Within HSE06, an O vacancy near the interface of amorphous Al2O3 on amorphous SiO2 (3.1 Å into the amorphous SiO2 from interface 1, at a site bonded to 2 Si, Fermi level at the VBM of amorphous Al2O3, against O2 molecules) (remark: one site in one model; not checked against measurements) is found to have a formation energy (charge 0) of 5.21 eV.
Within optB88-vdW//rev-vdW-DF2, atomic C adsorbed on Al-terminated RuAl(100) (remark: the same calculation in rev-vdW-DF2 missed its lab check) is found to have a formation energy (against CH4(g) and H2(g)) of 2.47 eV.